| formula | space group | system | method | remark | surface formation energy [J/m2] |
|---|---|---|---|---|---|
| Ta19Pt3Zn8 | Cm, monoclinic | (021) facet | r²SCAN | - | 2.4 |
| BiBO3 | P213 | (410) surface | r²SCAN | - | 0.5 |
| La2Ti3O9 | Cm, monoclinic | (20-1) facet | r²SCAN | - | 1.1 |
| Na2CuBeAl3Si2 | Imm2, orthorhombic | (001) facet | r²SCAN | - | 0.3 |
| CsHg2AuSi2Te6 | P2/c, monoclinic | (001) facet | r2SCAN+rVV10 | - | 0.2 |
| HgInGaSe2S2 | C2, monoclinic | (011) facet | r²SCAN | - | 0.4 |
| LaInSe | P4/nmm, tetragonal | (110) facet | r2SCAN+rVV10 | - | 0.8 |
| CrTiO5 | Cc, monoclinic | (11-1) facet, non-spin-polarized | r²SCAN | may be polar | 0.5 |
| RbHg4In2Ga3Se6S6 | P1, triclinic | (1-10) facet | r²SCAN | - | 0.3 |
| RbLuO2 | R-3m, rhombohedral | (10-14) facet | r²SCAN | - | 0.6 |
| Ca3SbN | P6_3/mmc, hexagonal | (21-30) facet | r²SCAN | may be polar | 1.0 |
| HgSiS3 | Pnma, orthorhombic | (001) facet | r²SCAN | - | 0.2 |